Calculations on the PF(a) → F(a) + P(a) dissociation step on the Ru(0001) facet with rev-vdW-DF2 yield a TS F···P distance (bond cleavage) of 2.16 Å, a magnitude of the TS imaginary frequency with the slab atoms held fixed of 139 cm⁻¹, a Bader charge on the adsorbate in the transition state (net) of -0.47 e and a ZPE(TS) − ZPE(reactant state) of -0.04 eV.
With r2SCAN+rVV10//rev-vdW-DF2, we obtain for the reaction Mo(CH2CHCH2)Cp(CO)2(g) + 5/2 N2H4(g) → Mo(s) + CH2CCH2(g) + 5 HCN(g) + 2 CO(g) + 11/2 H2(g) (remark: this method missed its lab check, putting depositions too far uphill) a ΔE_elec of reaction of 10.04 eV, a free energy of reaction, ΔG_r, at 200 °C and a partial pressure of 1 bar for each gas of 1.39 eV, a free energy of reaction, ΔG_r, at 300 °C and a partial pressure of 1 bar for each gas of -0.05 eV and a free energy of reaction, ΔG_r, at 400 °C and a partial pressure of 1 bar for each gas of -1.51 eV.
Calculations on a single Mo adatom on bare CoSi2(111), ending in a Si-Co-Si trilayer with r2SCAN+rVV10 (remark: this method missed its lab check on metal adatoms) yield an adatom binding energy relative to the free atom (negative = bound) of -6.008 eV.
With r2SCAN, we obtain for the θ-CuAl₂ (101)[010] symmetric tilt grain boundary with Co replacing Al (with 1.08 solute atoms per square nanometre) (remark: not checked against measurements; a lower structure of the clean boundary exists) a segregation energy from the same sort of site in bulk CuAl₂ (negative if bound) at the most stable site of -0.75 eV.
Calculations on a (001)-oriented SrRuO₃/P4mm-PbTiO₃/SrRuO₃ heterostructure with SrO-terminated electrodes under short-circuit boundary conditions (17 cation planes thick, ending in TiO2, cubic perovskite SrRuO3 strained to fit the film, abrupt single-domain model, with Hf in place of all the outermost cations at its top interface) with PBEsol on r2SCAN+rVV10 geometries (remark: not checked against measurements; sensitive to spin; a band edge is near the Fermi level in r2SCAN+rVV10, so carriers may spill into the film; carriers spilled into the film in r2SCAN+rVV10, so barriers and fields reflect a pinned band edge, not the interface) yield a Δ[(φ_n,top + φ_n,bottom)/2] between polarization states (up − down) of 0.40 eV.
With r2SCAN ΔSCF on r2SCAN+rVV10 geometries, we obtain for a C atom (in C3H9O3Si; bonded to 3 H and O; one of 3 alike) of the adsorbed product of the step O-H* + SiPh(OMe)3 → O-Si(OMe)3* + C6H6 on silanol-terminated SiO₂ (α-cristobalite, (101) face) with 4.9 single ≡Si–OH sites per nm² (surface concentration Γ = 0.61 nm⁻²) (remark: not checked against measurements; the product may have lower forms) a core-level C 1s binding-energy shift (relative to C bonded to 3 H and O in gaseous SiPh(OMe)3) of 0.24 eV, an initial-state part of the C 1s shift (relative to C bonded to 3 H and O in gaseous SiPh(OMe)3) of 0.72 eV and a final-state (screening) part of the C 1s shift (relative to C bonded to 3 H and O in gaseous SiPh(OMe)3) of -0.48 eV.
With ωB97X-D3(BJ), we obtain for the transition state of the gas-phase reaction Hf(CH3O)3Cp + Si(OH)(CH3)(OSiH3)2 → Hf(OSi(CH3)(OSiH3)2)(CH3O)3 + CpH (singlet path; second reactant: a molecular model of a silanol beside a methyl; surface modeled: a low-k organosilicate) (remark: another of the model's groups binds in the highest saddle, which may lie too low) an imaginary frequency ν‡ (absolute value) of 1253 cm⁻¹, a length of the additional Hf-H bond between the two reactants of 2.51 Å, a Mayer bond order of the extra hafnium–hydrogen bond connecting the two reactant fragments of 0.12 and a Hirshfeld fragment charge (first reactant) of 0.06 e.
Calculations on the reaction Si-N + HCl → Si-Cl + H-N of one molecule with one Si-N bond in hydrogenated amorphous silicon carbon nitride (SiCN:H) with 39 at.% H (model composition Si₃₆N₂₂C₂₈H₅₄) (at one 1.77 Å bond picked for a low transition state, with the attacked Si bonded to 1 H, 1 N and 2 C, and the leaving N to 1 H and 2 Si at angles of 114° and 121° to the bond) with r2SCAN+rVV10 (remark: the glass is a bond-switching model) yield a ZPE correction to the energy of the unreacted molecule next to the bond (relative to the free gas and bare glass) of 0.04 eV and a zero-point contribution to the energy of reaction (referenced to the isolated molecule and pristine glass) of 0.16 eV.
Calculations on the reaction [C2H3O2]* + HfI4 → I* + [C2H3O2]HfI3 at a full inhibitor layer of acetic acid (bound by AcOH + NH2* → C2H3O2* + NH3; 4.3 per nm²), less one molecule per cell, on amorphous Si₃N₄ film surface with NH₂ and NH site densities of 4.3 and 4.3 nm⁻², respectively (A = 1.16 nm², P = 10 Pa) with transition-state theory on ωB97M-V//r2SCAN+rVV10 (remark: not checked against measurements; its edge-sharing tetrahedra may be unusually reactive; one patch of a glass that a learned potential made; the slab has a lower form; with estimated vibrations) yield a base-10 logarithm of the unimolecular rate constant from the adsorbed state in s⁻¹ at 250 °C of -13.6.
With transition-state theory with Eckart tunneling on PW6B95-D3(BJ)//ωB97X-D3(BJ), we obtain for the gas-phase reaction HfCp2Cl2 + cyclo[NHSiH2NHSiH2] → Hf(NHSiH2NHSiH2Cl)Cp2Cl (second reactant: a molecular model of a silazane ring of two Si; surface modeled: silicon nitride) (remark: not checked against measurements; a structure keeps a stray imaginary mode) a log10(k_∞/cm³ molecule⁻¹ s⁻¹) at 100 °C of -17.7, a log10(k_∞/cm³ molecule⁻¹ s⁻¹) at 200 °C of -17.5, a log10(k_∞/cm³ molecule⁻¹ s⁻¹) at 300 °C of -17.3 and a log10(k_∞/cm³ molecule⁻¹ s⁻¹) at 400 °C of -17.2.
With r2SCAN+rVV10, we obtain for (001)-oriented polar orthorhombic Hf₀.₅Zr₀.₅O₂ (space group Pca2_1) between short-circuited titanium-terminated TiN(111) electrodes (8 cation planes thick, ordered alloy, rock-salt TiN strained to fit the film, abrupt single-domain model, polarization counted from cubic fluorite, with 1 O added for each outermost cation at its top interface, polarized toward the top interface, planes counted from the interface that the polarization points away from) (remark: not checked against measurements) a cation–anion polar displacement along the film normal in cation plane 8 of 0.08 Å.
Calculations on Mn diffusion via vacancies in Mo₂N (space group I4₁/amd) (substitutional on the Mo site, paired with V_Mo) with PBEsol on r2SCAN geometries (remark: not checked against measurements; the host's order may not be its lowest; the perfect host can distort, which makes this less sure; may not be converged with the cell's size) yield a solute–vacancy binding energy (positive = attractive) of -0.16 eV.